Simulation summary

chalcopyrite silver gallium sulfide was studied in PBEsol, with HSE06's band energies, where its electron weighted mobility μw (mobility × DOS mass^(3/2)) equals 42 cm²/Vs and its electron mobility along the c axis equals 510 cm²/Vs.
tetragonal ZnGa₂GeN₄ (space group I4̄2m) was studied in PBEsol, with HSE06's band energies, where its electron weighted mobility μw (mobility × DOS mass^(3/2)) equals 150 cm²/Vs and its electron mobility along the c axis equals 1600 cm²/Vs.
tetragonal ordered Mg₀.₅Zn₀.₅S (space group P4̄m2) was studied in PBEsol, with HSE06's band energies, where its electron weighted mobility μw (mobility × DOS mass^(3/2)) equals 34 cm²/Vs and its electron mobility along the c axis equals 300 cm²/Vs.
hexagonal CsZnP (space group P6₃/mmc) was studied in PBEsol, with HSE06's band energies, where its electron weighted mobility μw (mobility × DOS mass^(3/2)) equals 88 cm²/Vs and its electron mobility along the c axis of a tetragonal, trigonal or hexagonal crystal equals 90 cm²/Vs.